compound & symmetry & case & method & remark & result \\
\hline
W(110): C2H2* → 2 CH* & - & - & optB88-vdW//rev-vdW-DF2 & the same calculation in rev-vdW-DF2 missed its lab check & activation energy from the adsorbed reactant 1.08 eV; transition-state energy relative to the gas-phase reactant -3.24 eV \\
a-SiO2 with 4.1 OH/nm² & - & reaction O-H* + O-GaMe2* → (O)2GaMe* + CH4 (later ligand exchange; following O-H* + GaMe3 → O-GaMe2* + CH4; the grafted Ga is bonded to one O and one OH of the surface), 1.45 nm² supercell & r2SCAN+rVV10 & this method missed its lab check on barriers; one patch of a glass that a learned potential made & ΔE‡ 1.25 eV; E_b,rev referenced to the adsorbed products 1.47 eV \\
two-atom system of uncharged Ni and Ta in free space & - & best candidate found for the electronic ground state & scalar-relativistic r2SCAN & - & highest occupied molecular orbital (HOMO) energy at r = 0.8 Å -4.66 eV; highest occupied molecular orbital (HOMO) energy at r = 0.9 Å -4.50 eV; highest occupied molecular orbital (HOMO) energy at r = 1 Å -4.40 eV; highest occupied molecular orbital (HOMO) energy at r = 1.1 Å -4.28 eV; highest occupied molecular orbital (HOMO) energy at r = 1.2 Å -4.11 eV; highest occupied molecular orbital (HOMO) energy at r = 1.3 Å -3.87 eV \\
anatase cell of 8 TiO2 units with 4 In and 4 Ta occupying Ti positions & - & fully optimized lattice, most stable atomic arrangement found & r2SCAN+rVV10 & this method missed its lab check; these methods wrongly put other TiO2 phases below rutile & relative phase energy E − E(rutile) 84.7 meV per formula unit \\
SnO2 (P42/mnm) with Cl on 3.12% of the O sites (1.7×10²¹ cm⁻³) & - & periodic array of neutral dopants, at the undoped r2SCAN lattice, site symmetry mm2, no spin-orbit coupling & HSE06 on r2SCAN geometries & this method missed its lab check; another form is close in energy, and other methods may prefer it & calculated doped-minus-undoped band gap difference using the host-like band edges -0.157 eV \\
the gas-phase dissociative ionization e⁻ + GaMeF → GaMe + F⁺ + 2 e⁻ & - & - & ωB97M-V//ωB97X-D3(BJ) & not checked against measurements & thermodynamic energy threshold E_thr at 0 K 21.40 eV \\
gaseous MoOCl4 & - & 10 Pa in a N2 background of 100 Pa & unimolecular rate theory on CCSD(T)//PBE0-D3(BJ) & the same calculation in ωB97M-V missed its lab check on main-group rates & log₁₀ k_uni,tot (s⁻¹), upper bound for one-step decomposition at T = 100 °C -9.7; log₁₀ k_uni,tot (s⁻¹), upper bound for one-step decomposition at T = 200 °C -4.7; log₁₀ k_uni,tot (s⁻¹), upper bound for one-step decomposition at T = 300 °C -1.6; log₁₀ k_uni,tot (s⁻¹), upper bound for one-step decomposition at T = 400 °C 0.4; temperature at which the maximum estimate of the total one-step unimolecular dissociation rate reaches 0.01 s⁻¹ 285 °C \\
a-HfO2 (6.7 OH/nm²) & - & reaction [C6H6N]* + Hf(MeCp)2Me2 → Me* + [C6H6N]Hf(MeCp)2Me (Hf(MeCp)2Me2 = dimethylbis(methylcyclopentadienyl)hafnium) at a full inhibitor layer of aniline (bound by aniline + OH* → C6H6N* + H2O; 4.2 per nm²), less one molecule per cell,, surface cell area 1.19 nm², p = 10 Pa & transition-state theory on optB88-vdW//r2SCAN+rVV10 & not checked against measurements; from a constrained structure, not a true saddle; one patch of a glass that a learned potential made; with estimated vibrations & common logarithm of the net per-site reaction rate in s⁻¹ at 150 °C, competition from other reactions ignored -12.6; common logarithm of the net per-site reaction rate in s⁻¹ at 250 °C, competition from other reactions ignored -10.8; common logarithm of the net per-site reaction rate in s⁻¹ at 350 °C, competition from other reactions ignored -9.6 \\
two-atom system of uncharged Be and Pd in free space & - & lowest-energy state found, with respect to the isolated atoms & scalar-relativistic ωB97M-V & not checked against measurements & two-body interaction energy at 0.125 Å separation 8473.4 eV; two-body interaction energy at 0.15 Å separation 6140.1 eV; two-body interaction energy at 0.2 Å separation 3623.2 eV; two-body interaction energy at 0.25 Å separation 2338.0 eV; two-body interaction energy at 0.3 Å separation 1554.8 eV; two-body interaction energy at 0.35 Å separation 1059.3 eV \\
amorphous multicomponent oxide with In, Ga and Zn cations in a mole ratio of 3:1:1 & - & O atom (bonded to 4 In; 3.21 Å from the defect) at an O vacancy (charge +2; the missing O was bonded to 2 In, 1 Ga and 1 Zn; nearest metals Zn at 2.1 Å, In at 2.4 Å, Ga at 2.5 Å, In at 2.7 Å and Zn at 3.3 Å) & LAK on r2SCAN geometries & such values missed their lab check; a learned potential made the glass; includes a lasting rearrangement of the glass; the sign means little, as η is near 1 & ¹⁷O QCC (C_Q) 2.06 MHz \\
H2O on mixed F/NH-terminated β-Si3N4(0001), 6.0 F and 6.0 NH per nm² & - & molecular adsorbate, areal density 0.67 nm⁻² & RPA@PBEsol//r2SCAN+rVV10 & not checked against measurements & adsorption energy, defined as E(adsorbate/surface) − E(surface) − E(free adsorbate) -0.33 eV \\
Ir4F20 sublimation to IrF5 vapor (per 1/4 mol of Ir4F20) & - & molecular crystal, sp. gr. P21/c, Z(primitive) = 2, assumed isotypic with the Rh analogue & r2SCAN-D4//rev-vdW-DF2 & the same calculation in rev-vdW-DF2 missed its lab check on differences between like compounds & sublimation energy excluding zero-point and thermal contributions 182.6 kJ/mol; heat of sublimation at 298 K 177.2 kJ/mol \\
ZnO (wurtzite), Be content 41.7% of cation sites & - & stress-free, single Zn28Be20O48 special quasirandom structure, collective polarization reversal through the hexagonal-BN-like intermediate & r2SCAN+rVV10 & not checked against measurements & ferroelectric switching barrier 223.4 meV per formula unit; ΔE between final and initial polarization states, E_final − E_initial, with dopants kept on their original sites 1.2 meV per formula unit; P_s along c (ΔP/2) 99.7 μC/cm2 \\
the gas-phase ion-pair formation e⁻ + NbFCl → NbCl⁺ + F⁻ + e⁻ & - & - & PBE0-D3(BJ)//ωB97X-D3(BJ) & not checked against measurements & thermodynamic energy threshold E_thr at 0 K 10.32 eV \\
aq. reaction producing SiH3(CH3) + SiH2(OH)2 from SiH2(CH3)(SiH2OH) + H2O & - & in pure water, 1 M undissociated molecules, continuum solvation only & LC-ωPBE-D3(BJ)/SMD//B3LYP-D4 & checked against only a few measurements & ΔG_rxn at 25 °C -107.6 kJ/mol \\
4H-silicon carbide & P6_3mc, #186 & Cl_C-F_i pair, 4H polytype, charge 0, on the C site with 4 Si at 1.88 to 1.90 Å, atom: F with 3 Si at 1.75 to 2.11 Å and 1 Cl at 2.19 Å, part of the defect & HSE06 ΔSCF on r2SCAN geometries & such values missed their lab check, which had only other elements & F 1s XPS chemical shift vs. F on the C site (q = +1) -2.21 eV \\
gas-phase reaction LaEt3 + NH3 → LaEt2(NH2) + C2H6 & - & - & transition-state theory on PBE0-D3(BJ) & not checked against measurements; the reactants first form a complex; the barrier from the reactants' complex may be much higher & decadic logarithm of the rate per molecule (s⁻¹) at T = 200 °C with 100 Pa of the co-reactant 6.4; decadic logarithm of the rate per molecule (s⁻¹) at T = 300 °C with 100 Pa of the co-reactant 5.9; decadic logarithm of the rate per molecule (s⁻¹) at T = 400 °C with 100 Pa of the co-reactant 5.5 \\
Ru(0001) slab with an ordered (2×2) overlayer of O adatoms in threefold hcp positions (¼ monolayer) & - & surface Ru atom (bonded to O and 9 Ru, and to Cl of the adsorbate; 1.1 Å below the adsorbate-free surface's top heavy atom; one of 4 alike) beside reacted PCl3 (split into ClP (on O and Ru) and 2 × Cl (on Ru)), surface coverage 0.99 nm⁻² & r2SCAN+rVV10 & other products may be lower & bond length d(Ru-O) 2.03 angstrom; shortest Ru–Ru bond length 2.59 angstrom; maximum Ru–Ru bond length 2.86 angstrom; r(Ru_surf–Cl_ads) 2.47 angstrom \\
bare TiN(100) surface & - & hexafluoroacetylacetone (enol) adsorbed, surface cell area 1.16 nm² & transition-state theory on r2SCAN+rVV10 & not checked against measurements & Arrhenius E_des for intact molecular desorption at 250 °C 3.29 eV; log10 of the prefactor of molecular desorption in s⁻¹ at 250 °C 19.3; 150 °C rate constant for desorption as the intact molecule, as log10(k/s⁻¹) -19.8; 250 °C rate constant for desorption as the intact molecule, as log10(k/s⁻¹) -12.3; 350 °C rate constant for desorption as the intact molecule, as log10(k/s⁻¹) -7.3; 450 °C rate constant for desorption as the intact molecule, as log10(k/s⁻¹) -3.6 \\
gas-phase reaction PH2(NMe2) → PH3 + MeN=CH2 & - & - & ωB97M(2)//PBE0-D3(BJ) & not checked against measurements & ΔH^‡(298 K), single step 327.3 kJ/mol \\
AlCl3 + ScCl3 → AlCl4 + ScCl2 reaction with all species adsorbed on Al/Sc-terminated Al3Sc(111) & - & - & RPBE//rev-vdW-DF2 & only an estimate, as no saddle converged; further bonds break past the saddle; the top lies below the separated reactants or products & reaction barrier referenced to the separately adsorbed reactants 0.65 eV \\
the gas-phase dissociative electron attachment e⁻ + VO(OMe)2 → VO(OMe) + OCH3⁻ & - & - & CCSD(T)//ωB97X-D3(BJ) & not checked against measurements; some of this molecule's thresholds have a large triples correction & thermodynamic energy threshold E_thr at 0 K 3.12 eV \\
LaF3(0001) surface & - & reaction La(NH3)2* + 3 F* → La vacancy + LaF3(NH3)2(g) at a top La atom (originally bonded to 9 F), 1.33 nm² supercell & HSE06-D3(BJ)//r2SCAN+rVV10 & not checked against measurements; a state may be metastable & energy required for desorption of the etch product 5.12 eV \\
polar orthorhombic (Pca21) ZrO2 & - & (001) film at -3% biaxial strain, single domain, axis 1 the long one and 3 along the polarization as counted from fluorite & r2SCAN+rVV10 & - & clamped-ion elastic constant C33 441 GPa \\
gas-phase ion-pair formation e⁻ + GeMe2(iPr) → GeMe(iPr)⁺ + CH3⁻ + e⁻ & - & - & ωB97M-V//ωB97X-D3(BJ) & not checked against measurements & thermodynamic energy threshold E_thr at 0 K 9.54 eV \\
amorphous multicomponent oxide with In, Ga and Zn cations in a mole ratio of 2:1:1 & - & O atom (bonded to 2 In and 2 Ga; 2.69 Å from the defect) at an O vacancy holding two H (charge 0; as two H on metals; the missing O was bonded to 2 Ga and 1 Zn; nearest metals Ga at 1.9 Å, Zn at 1.9 Å, Ga at 2.2 Å, Ga at 2.8 Å and In at 3.6 Å) & r²SCAN & not checked against measurements; a learned potential made the glass; includes a lasting rearrangement of the glass; with the core hole its sign may differ & O 1s binding energy shift without final-state effects, relative to the O average in the defect-free film 1.16 eV; initial-state O 1s core-level binding energy shift relative to the same atom in the defect-free structure 0.26 eV \\
subsurface interstitial B under the Al(111) surface & - & 2.0 B atoms/nm², most stable site up to 2.15 Å deep & BEEF-vdW on rescaled rev-vdW-DF2 geometries & the same calculation in rev-vdW-DF2 missed its lab check on pure metals & solution energy of boron with respect to gaseous BH3 less 3/2 H2 (exothermic negative) 0.28 eV \\
pseudomorphic copper on zinc (0001) & - & - & PBEsol & the same calculation in r2SCAN+rVV10 missed its lab check on wetting & layer 1 addition energy per atom, relative to the equilibrium bulk metal (negative: wets) 0.39 eV; incremental formation energy per atom of layer 2 vs. unstrained bulk metal -0.01 eV; incremental formation energy per atom of layer 3 vs. unstrained bulk metal 0.02 eV; Δγ = (E_ML/sub − E_sub − N E_bulk)/A 1.07 J/m^2; mean adatom binding energy in the first ML, gas-phase atom reference (positive = bound) 3.69 eV; energy per atom to bury the first monolayer beneath the top substrate layer -0.44 eV \\
the reactant complex of the gas-phase reaction WCl5 + cyclo[NHSiH2NHSiH2] → W(cyclo[NSiH2NHSiH2])Cl4 + HCl & - & doublet; second reactant: a molecular model of a silazane ring of two Si; surface modeled: silicon nitride & ωB97X-D3(BJ) & - & length of the W–Cl bond that is cleaved in the reaction 2.30 angstrom; W-Cl MBO (bond broken on reaction) 1.09; length of the H–N bond that is cleaved in the reaction 1.02 angstrom; H-N MBO (bond broken on reaction) 0.88; W-N internuclear distance for the bond formed in going from reactants to products 2.20 angstrom; Mayer bond index of the W-N bond that the reaction creates 0.50 \\
bare RuAl(110) surface & - & reacted CF2 (split into CF (on Ru) and F (on Al)), surface coverage 1.00 nm⁻² & r2SCAN on r2SCAN+rVV10 geometries & other products may be lower & work function Φ of the adsorbate/substrate system 5.05 eV \\
gaseous TiCl2(OEt)⁺ & - & singlet, cation of: dichloro(ethoxo)titanium & ωB97X-D3(BJ) & - & zero point energy (ZPE) 2.015 eV \\
MoCl5 adsorbed on Mo(321) already carrying 10.8 O adatoms per square nanometre & - & supercell area of 1.11 nm² & optB88-vdW//rev-vdW-DF2 & the same calculation in rev-vdW-DF2 missed its lab check on clean surfaces; the layer rearranges into a higher form than its reference, and a lower one may exist; an adsorbed state may be short-lived; it may split as it lands & energy of adsorption (negative = exothermic) -3.21 eV; ΔE_ads relative to the clean surface (positive = weaker adsorption) 3.69 eV \\